Computed values

| Formula | Symmetry | Method | Bulk modulus [GPa] |
|---|---|---|---|
| CrIr3 | I4/mmm | r2SCAN | 308 |
| YSbO3 | P21/c | r2SCAN | 34 |
| Li3In3SiTe4Se4 | P2 | r2SCAN+rVV10 | 29 |
| Rb3LaIrO6 | R-3c | PBEsol | 45 |
| Nd4TeSe5 | I-4 | r2SCAN+rVV10 | 61 |
| CaTa8C8 | Cmmm | r2SCAN | 158 |
| Mg10Zn5RuF32 | Pmmm | r2SCAN | 110 |
| ThMn12-type YFe12 | - | r2SCAN | 140 |
| Ni3GeV4O16 | C2/m | r2SCAN+U | 101 |
| Ca2Pt(OH)2S2 | C2/m | r2SCAN | 46 |
| Gd6O(CO3)6(OH)4 | P3 | r2SCAN | 106 |
| Pt4CuAl | Cm | r2SCAN | 234 |
| KAlTeSe | Fmmm | r2SCAN+rVV10 | 26 |
| AgIn3Se5 | P1 | r2SCAN+rVV10 | 35 |
| Al2Te3 | P61 | r2SCAN | 26 |
| SrY11Zn2S10 | P21/m | r2SCAN | 81 |
| Sc3RhS6 | F222 | r2SCAN+rVV10 | 66 |
| Heusler Co2ZrAl | - | r2SCAN | 150 |
| Mg2Ir2Al | I4/mmm | r2SCAN | 108 |
| wurtzite-stannite Li2CdGeS4 | - | r2SCAN+rVV10 | 45 |
| CaY2Hf3Te3 | I4/mmm | r2SCAN | 67 |
| K3Fe2Co10As36 | P-1 | r2SCAN | 119 |
| SmLuO2I2 | P4mm | r2SCAN | 27 |
| BeCN2 | I-42d | r2SCAN | 113 |
| K2BiNbO6 | Fm-3m | r2SCAN | 156 |
| CuMnS2 | I-42d | r2SCAN | 74 |
| InTi4S8 | R-3m | r2SCAN | 31 |
| Y2NiIr | Fm-3m | r2SCAN | 115 |
| K12(AsO5)(AsO4)3 | P1 | r2SCAN+rVV10 | 35 |
| YHfBe2Si2 | P-3m1 | r2SCAN | 122 |
| LiBiMg7Sn3O16 | P1 | r2SCAN | 129 |
| Ba3ZnGa | Cmcm | r2SCAN+rVV10 | 17 |